Calculated properties

We ran DFT-PBE on Cd7MgSe8 in P3m1 and found that its E_f is -0.73 eV/atom.

When ZrTiO4 (zirconium titanate) in Cmmm (-2.4% (100) biaxial strain, out-of-plane dimension fixed) is calculated with rigid-ion Morse (force field), the strain energy is 26.33 meV atom⁻¹ and the average in-plane stress (σ_xx + σ_yy)/2 (tensile > 0) is -16.11 GPa.

We ran DFT-PBEsol on BiFeO3 (bismuth iron oxide) in R3c (-1.5% biaxial strain parallel to (0001)) (remark: not the ground state) and found that its relative change in the (0001) interplanar spacing is 1.558 %.

When Cd5HgTe6 in C2/m is calculated with DFT-r2SCAN, the theoretical energy band gap is 0.00 eV.